Calculated properties

DFT (LDA) run on Al5 As1 P4 [#82] (remark: doubtful) finished: electron effective mass m* = 0.32 m0